First-principles data

LDA run on polar orthorhombic Hf0.5Zr0.5O2 (Pca2₁) with C on 1.56% of anion sites, charge-compensated by vacancies on 1.56% of O sites, stress-free, one quasi-random Hf16Zr16CO62 cell, uniform polarization reversal with the polar and spacer layers swapping roles (remark: not checked against measurements) finished: energy of the polarization-reversed state with respect to the starting state, for a fixed dopant arrangement = 19.1 meV per formula unit, spontaneous polarization P_s (half the switched charge along c) = 51.4 μC/cm²
LDA run on polar orthorhombic (Pca21) Hf0.75Zr0.25O2 with Ge on 6.25% of the cation sites, stress-free, one quasi-random Hf23Zr7Ge2O64 cell, uniform polarization reversal with the polar and spacer layers swapping roles (remark: not checked against measurements) finished: energy of the polarization-reversed state with respect to the starting state, for a fixed dopant arrangement = -1.9 meV per formula unit, spontaneous polarization P_s (half the switched charge along c) = 48.9 μC/cm²
r2SCAN+rVV10 run on Hf0.5Zr0.5O2:Gd (Pca2₁, 6.25% cation-site substitution, 1.56% of O sites vacant for charge balance), (001) film at +2% biaxial strain, one quasi-random Hf15Zr15Gd2O63 cell, uniform polarization reversal with the polar and spacer layers swapping roles (remark: not checked against measurements) finished: energy of the polarization-reversed state with respect to the starting state, for a fixed dopant arrangement = 10.8 meV per formula unit, spontaneous polarization P_s (half the switched charge along c) = 40.9 μC/cm²